A complex of a B dopant on a C site and a P dopant on a Si site in 3C-SiC (3C polytype, charge +1, spin 1/2, about Cs symmetry, nucleus: C with 4 Si at 1.89 Å, 6.16 Å from the atom with the most spin, mean of 2 alike) was studied in HSE06 hybrid DFT (remark: probably depends on the cell's size), where its smallest-magnitude principal value of the ¹³C hyperfine tensor equals 1.10 MHz, its principal ¹³C hyperfine coupling constant of intermediate magnitude equals 1.13 MHz, its largest-magnitude principal value of the ¹³C hyperfine tensor equals 8.03 MHz and its core contribution to A<sub>iso</sub>(¹³C) equals -2.54 MHz.